Simulation summary

## wurtzite AlN (P63mc), B on Al's site next to a vacancy of N, charge +1, atom: B with 3 N at 1.53 Å, part of the defect
PBEsol ΔSCF on r2SCAN geometries results
remark: such values missed their lab check, which had only other elements
core-level B 1s binding-energy shift (relative to B on Al's site at charge 0): 0.40 eV

## OSG (SiCOH) with a Si-CH2-Si to Si-O-Si ratio of 1:3 (Si32C16O48H32 cell), one CH4 molecule, lowest-energy interstitial site of one cell, centre 3.17 Å from the nearest pristine host atom, shortest nonbonded contact H···H 2.69 Å
r2SCAN+rVV10 results
remark: not checked against measurements; the glass is a bond-switching model
solution energy (from the free gas, negative if bound): -0.31 eV
zero-point correction to the solution energy: 0.03 eV

## the reaction ScBr2* + H* → ScBr* + HBr* on Al/Sc-terminated Al3Sc(111)
rev-vdW-DF2 results
remark: this method puts whole depositions too far uphill
reaction energy (each species adsorbed separately): 2.73 eV

## Ga2O3 with an amorphous structure, Ga atom (with a share of the trapped electrons; neighbours O at 1.84, 1.89 and 1.94 Å; nearest metal Ga at 2.46 Å; 1.8 Å from the defect) at an O vacancy holding one H (charge -1; as H on metal; the missing O was bonded to 3 Ga; nearest metals Ga at 1.3 Å, Ga at 1.8 Å, Ga at 2.5 Å, Ga at 3.0 Å and Ga at 3.1 Å)
HSE06 ΔSCF on r2SCAN geometries results
remark: not checked against measurements; a learned potential made the glass; metals trap two of the electrons, and in HSE06 such forms are almost never as stable as charge +1; without the cell's charged background, about 0.2 eV higher per unit of positive charge
core-level Ga 2p binding-energy shift (relative to its element's mean in the defect-free film): -0.46 eV

## a shorted capacitor of wurtzite Al0.67Sc0.33N (0001) between Hf(0001) electrodes, 8 cation planes thick, ordered alloy with zigzag chains of the rarer cation, hcp Hf strained to fit the film, single domain
r2SCAN+rVV10 results
remark: not checked against measurements; an interface reacted; a band edge is near the Fermi level in r2SCAN+rVV10, so carriers may spill into the film
out-of-plane electric field in the film (negative if it opposes the polarization): 4.2 MV/cm

## decomposition of surface-bound C2H5 to surface-bound C2H4 and hydrogen adatom on Mo(110)
rev-vdW-DF2 results
remark: not checked against measurements
reaction energy (each species adsorbed separately): -0.55 eV

## Ta(NMe2)5 adsorbed on Si(100)-(2×1), with one F on each dimer atom, molecularly adsorbed at 0.85 per nm²
ωB97M-V//r2SCAN+rVV10 results
remark: not checked against measurements; at best metastable, as a reacted form is lower in r2SCAN+rVV10
adsorption energy (negative if bound): -1.21 eV

## uncovered Mo(110) vs. NH2/NH-terminated amorphous Si3N4 (4.3 and 4.3 per nm² respectively), initial uptake of MoO2Cl2 after the inhibitor benzotriazole (100 Pa; a full layer wherever it stays), under 10 Pa of precursor
transition-state theory on optB88-vdW//r2SCAN+rVV10 (no better than guessing on published processes) results
remark: r2SCAN+rVV10 missed its lab check on sticking probabilities; first steps on ideal surfaces, not a film's selectivity; one patch of a glass that a learned potential made; the limits are for a further step that takes 1 s or no time; the slab has a lower form; this approach missed its lab check on selectivity; uptake on Mo(110) may be too high; uptake on Si3N4 may be too high
lower limit of log10 of the uptake rate on Mo(110) over that on Si3N4 (250 °C): 10.8
lower limit of log10 of the uptake rate on Mo(110) over that on Si3N4 (400 °C): 9.4
lower limit of log10 of the uptake rate on Mo(110) over that on Si3N4 (550 °C): 4.3
upper limit of log10 of the uptake rate on Mo(110) over that on Si3N4 (250 °C): 13.0
upper limit of log10 of the uptake rate on Mo(110) over that on Si3N4 (400 °C): 11.1
upper limit of log10 of the uptake rate on Mo(110) over that on Si3N4 (550 °C): 9.9

## polar o-ZrO2 co-doped on the cation sublattice with Sc (6.25%) and V (6.25%), no applied stress, random alloy modelled by one Zr28Sc2V2O64 SQS, single-domain, axis convention: 1 the longest axis, 3 parallel to P on the fluorite-referenced branch
r2SCAN+rVV10 results
remark: not checked against measurements
piezoelectric constant e33: -2.24 C/m²
piezoelectric constant e31: -2.55 C/m²
piezoelectric constant e32: -2.60 C/m²
piezoelectric constant e15: -0.47 C/m²
piezoelectric constant e24: 0.72 C/m²

## C2H6 adsorbed on Al/Co-terminated CoAl(110)
r2SCAN+rVV10//rev-vdW-DF2 results
remark: the same calculation in rev-vdW-DF2 missed its lab check on binding energies; the slab's lower magnetic state isn't used
harmonic free energy of adsorption at 10 Pa (200 °C): 0.69 eV
harmonic free energy of adsorption at 10 Pa (300 °C): 0.88 eV
harmonic free energy of adsorption at 10 Pa (400 °C): 1.06 eV

## lone H ad-atom directly on GaN(10-10), with no layer in between
transition-state theory on r2SCAN+rVV10 results
remark: this method missed its lab check on barriers
rate per path of hopping in the second easiest direction (25 °C): 2.8e-25 s⁻¹
rate per path of hopping in the second easiest direction (100 °C): 1.2e-17 s⁻¹
rate per path of hopping in the second easiest direction (250 °C): 6e-09 s⁻¹
rate per path of hopping in the second easiest direction (400 °C): 0.00044 s⁻¹

## amorphous In-Ga-Zn-O (In:Ga:Zn = 10:1:1), O atom (neighbours Ga at 1.92 Å (which has 5 O), In at 2.12 Å (5 O), In at 2.22 Å (5 O), In at 2.43 Å (6 O)), undefected host, quenched structure no. 2
DFT-r2SCAN results
remark: not checked against measurements; a learned potential made the glass
initial-state O 1s binding-energy shift (relative to its element's mean in the defect-free film): 0.16 eV